DFT results

optB88-vdW//rev-vdW-DF2 gives H loss from adsorbed HCHO to give HCO* and H* on Ru(0001) after preadsorption of 1.9 C5H5 per nm² (lateral cell area: 1.59 nm²) (remark: the same calculation in rev-vdW-DF2 missed its lab check on clean surfaces' barriers; a reactant or product has no intact minimum) a forward activation barrier from the adsorbed reactant of 0.14 eV.